Computed values

elementary step *CH3CH2OH + *N(CH3)2 → *HN(CH3)2 + *CH3CH2O on the Mo(110) surface / r2SCAN+rVV10//rev-vdW-DF2 (remark: the same calculation in rev-vdW-DF2 missed its lab check) / activation barrier from the separately adsorbed reactants: 0.47 eV
elementary step Ta((CH3)3CNH)(NH)* → Ta(NH)* + (CH3)3CNH* over ε-TaN(10-11) with N termination / rev-vdW-DF2 (remark: this method missed its lab check) / activation barrier from the adsorbed reactant: 0.77 eV
InP (space group F-43m) doped with 3.1×10²⁰ cm⁻³ C occupying 1.56% of the P sublattice, periodic array of neutral dopants, at the undoped r2SCAN+rVV10 lattice, no spin-orbit coupling / TASK on r2SCAN geometries (remark: not checked against measurements) / band velocity relative to the undoped band's (corrected for the array's band folding, at the Fermi surface): 0.98 / spectral weight kept by the unfolded band (at the Fermi surface): 98 % / share of the band on C (at the Fermi surface): 1.9 % / share of the band on the replaced atom before doping (at the Fermi surface): 1.2 %
Cu2O(100) with 5.6 bridging OH per nm² (a model of copper's native oxide), carrying the product of Mo(CO)6 → Mo(CO)5* + CO, H2 adsorbed, 1.43 nm² cell / rev-vdW-DF2//r2SCAN+rVV10 (remark: not checked against measurements) / molecular adsorption energy (negative if bound): -0.08 eV
β-trisilicon tetranitride, vanadium at the Si position, in its lowest form at each charge / DD-r2SCAN (remark: not checked against measurements) / relaxation volume (charge +1, Fermi level at the valence band top): 3.7 Å³ / relaxation volume (charge +1, Fermi level at the conduction band bottom): 5.9 Å³ / slope of the formation energy with tensile biaxial strain in the (001) plane (charge +1, Fermi level at the valence band top): -81 meV/% / slope of the formation energy with tensile strain under uniaxial stress along [100] (charge +1, Fermi level at the valence band top, minimum over orientations): -38 meV/% / slope of the formation energy with tensile strain under uniaxial stress along [100] (charge +1, Fermi level at the valence band top, maximum over orientations): -15 meV/%
hydroxylated monoclinic HfO2(-111), with 2.3 terminal OH and 2.3 bridging OH per nm², band of the bend of OH bonded to Hf (one mode per cell) at the reacting site before the step O-H* + SiMe2(NMe2)2 → O-SiMe2(NMe2)* + HNMe2, 1.3 nm² cell / r2SCAN+rVV10 / share of the named motion in the band: 78 %
Ir(C2H4)2/Ir(211) / RPBE//rev-vdW-DF2 (remark: the same calculation in rev-vdW-DF2 missed its lab check) / formation energy (against Ir(s), CH4(g) and H2(g)): 3.41 eV
InGaZnO4 (indium gallium zinc oxide) [#10], point defect Re_Ga, with its cations ordered, net spin 0 μB at charge +4 and 1 μB at charge +3 / HSE06 hybrid DFT (remark: such barriers missed their lab check, and real ones can be far lower) / Marcus capture barrier (electron capture at charge +4): 0.58 eV / classical capture barrier from the configuration-coordinate curves (hole capture at charge +3): 0.04 eV / Marcus capture barrier (hole capture at charge +3): 0.04 eV
InAs (indium monoarsenide), point defect S_As, charge +1, no free-carrier scattering, 1e20 defects/cm³ / PBEsol (partly with r2SCAN force constants) + T-matrix and Boltzmann transport (remark: the same calculation in r2SCAN missed its lab check on dopants that give free carriers; the host's gap nearly or wholly closes in this functional) / lattice thermal conductivity at 300 K (with only the defect's mass change): 19.5 W/(m K)
H atom transfer from adsorbed CHNH to the Si-terminated (112) surface of tetragonal WSi2, leaving CNH* / rev-vdW-DF2 (remark: not checked against measurements; the surface itself rearranges) / reaction energy (each species adsorbed separately): -0.03 eV
W self-diffusion along the Σ3 (111)[1-10] symmetric tilt grain boundary in bcc W / DFT (PBEsol) (remark: the same calculation in r2SCAN missed its lab check) / formation energy of the W vacancy: 1.61 eV / formation energy of the W self-interstitial: 1.13 eV
S substituting for Sc at the coincidence interface of Al3Sc(111) with Si-terminated 3C-SiC(111), one solute atom per 1.16 nm², matched at 4:13 surface cells, rotated by 13.9°, SiC strained by 4.1% and 4.1% / RPBE (remark: not checked against measurements; an idealized interface, with no sites tried inside the SiC) / segregation energy from a substitutional site in bulk Al3Sc (negative if bound) (most stable site): -2.05 eV
perovskite compound SrTiO3, (110) film clamped to the lattice of SrVO3, space group Imm2, pseudocubic axes a ≤ b / DFT (PBEsol) (remark: not checked against measurements) / lattice constant a: 3.881 Å / lattice constant b: 3.881 Å / lattice constant c: 3.811 Å / volume per formula unit: 57.36 Å³ / mean bond angle at the anions that join octahedra: 168.6 degrees / largest deviation of a cell angle from 90°: 2.1 degrees
surface-hydroxylated α-Al2O3(0001) with bridge-bonded OH at an areal density of 15.3 nm⁻², loss peak (mostly the O-H stretch of OH bonded to two Al; the higher in wavenumber of 2 such) in the infrared difference spectrum (after less before, reacting groups only, field normal to the surface, 20 cm-1 line width) of the step O-H* + MoF6 → O-MoF5* + HF, 1.4 nm² cell / r2SCAN+rVV10 (remark: not checked against measurements; the product may have lower forms) / infrared intensity lost (per cell, as that of one line of the same height): 38 km/mol
Si (elemental silicon), point defect Cl_Si, net spin 1 μB at charge +2 and 0 μB at charge +1 / HISS (remark: the spin is unsure; may be a broken-symmetry spin state; such values missed their lab check) / emission width at 0 K (electron capture at charge +2): 0.09 eV / emission width at 0 K (hole capture at charge +1): 0.07 eV
180° domain wall on the (11-20) plane in wurtzite Ga0.500Sc0.500N, the armchair inversion boundary, one random arrangement of 240 sites / LDA on r2SCAN+rVV10 geometries (remark: not checked against measurements) / wall energy: 182 mJ/m² / mean barrier for the wall to move one step, held flat: 100 mJ/m²